hexagonal LaIr3Ni2 [P6/mmm], neutral Ir antisite on the Ni site, 36-atom supercell by GGA-PBEsol -> DOS within ~0.4 eV of EF 0.928 states/eV per atom
Mo3VS3Te5 [P1], neutral Te vacancy (site 4 of 5), 24-atom cell by HSE (remark: doubtful: the average over energy may be far from the value at the Fermi level itself, and can even change the other way) -> DOS within ~0.4 eV of EF 0.097 states/eV per atom
trigonal ordered Sn0.25Ge0.6875Si0.0625 [P3m1], neutral missing Ge atom (site 1 of 11), 48-atom supercell by HSE -> DOS within ~0.4 eV of EF 0.131 states/eV per atom
Zr2VSe6, neutral Zr antisite on the vanadium site in a sheet, 36-atom supercell by r²SCAN -> DOS within ~0.4 eV of EF 0.259 states/eV per atom, spin polarization near EF 73.14 %, total spin moment ms of the cell 3.412 μB, maximum local spin moment 1.362 μB
orthorhombic NbTi3O8 [Pmm2], F-on-O substitution (site 2 of 6), 1 out of 16 by GGA-PBEsol -> DOS within ~0.4 eV of EF 0.589 states/eV per atom
Ti2NbN3 [Immm], W substituting for Ti, under -2% of biaxial strain in the (010) plane, 10% W by DFT-LDA -> DOS within ~0.4 eV of EF 0.383 states/eV per atom
hexagonal Pt2B [P63/mmc], Au-on-Pt substitution, 1 out of 16 by AM05 -> DOS within ~0.4 eV of EF 0.464 states/eV per atom
rhombohedral Bi3Se4 [R-3m] by rVV10 -> DOS within ~0.4 eV of EF 0.412 states/eV per atom
rhombohedral Sc2SiTe [R-3m] by vdW-DF3-opt1 -> DOS within ~0.4 eV of EF 0.259 states/eV per atom
NbCo7 [Fm-3m] by DFT-LDA -> DOS within ~0.4 eV of EF 1.408 states/eV per atom, spin polarization near EF -30.11 %, maximum local spin moment 1.545 μB
hexagonal Zr2FeAl3 [P63/mmc], Ni-on-Al substitution, 1 out of 18 by r²SCAN (remark: not the ground state) -> DOS within ~0.4 eV of EF 0.703 states/eV per atom, spin polarization near EF 3.20 %, total spin moment ms of the cell 6.371 μB, maximum local spin moment 2.228 μB
tetragonal ScPd2Cu [P4/mmm], Ag-on-Cu substitution, 1 out of 8 by r2SCAN+rVV10 -> DOS within ~0.4 eV of EF 0.366 states/eV per atom
NiB [Cmcm], O substituting for B, 1 in 12 by DFT-LDA -> DOS within ~0.4 eV of EF 0.392 states/eV per atom
tetragonal Co4NiSi5 [P4/m] by GGA-PBEsol -> DOS within ~0.4 eV of EF 0.570 states/eV per atom, spin polarization near EF -3.30 %, maximum local spin moment 0.133 μB
MgLa2Cu4Si3 [P-4m2], Hg substituting for Mg, 1 in 4 by BEEF-vdW -> DOS within ~0.4 eV of EF 0.448 states/eV per atom
Y2IrNi3 [R-3m] by optB88-vdW -> DOS within ~0.4 eV of EF 0.811 states/eV per atom
Mo4GaS8 [F-43m], W substituting for Mo, 25% W by optB88-vdW -> DOS within ~0.4 eV of EF 0.530 states/eV per atom
tetragonal CaY2InN [P4/mmm], Hf-on-Ca substitution, 16.7% Hf-doped by GGA-PBEsol -> DOS within ~0.4 eV of EF 0.297 states/eV per atom
hexagonal Ti6PtSn2 [P-62m], neutral Pt antisite on the Ti site (14-fold site), 27-atom supercell by HLE17 -> DOS within ~0.4 eV of EF 1.293 states/eV per atom
rhombohedral ScInTe2 [R3m], As-on-Te substitution (site 1 of 2), 1 out of 14 by HSE -> DOS within ~0.4 eV of EF 0.102 states/eV per atom
tetragonal Sr2Ir4AlGe3 [P-4m2], neutral missing Ir atom (site 1 of 3), 30-atom supercell by HSE -> DOS within ~0.4 eV of EF 0.391 states/eV per atom
trigonal TaPt2SSe5 [P3m1] by rev-vdW-DF2 -> DOS within ~0.4 eV of EF 0.281 states/eV per atom
mitrofanovite Pt3Te4, Lu-on-Pt substitution (next to 6 Te), 1 out of 21 by r²SCAN -> DOS within ~0.4 eV of EF 0.367 states/eV per atom
monoclinic Ba3SrLa2O6 [C2] by r²SCAN -> DOS within ~0.4 eV of EF 0.267 states/eV per atom, mixing energy relative to Ba2LaO3 and Sr2LaO3 in the Immm structure 5.718 meV atom⁻¹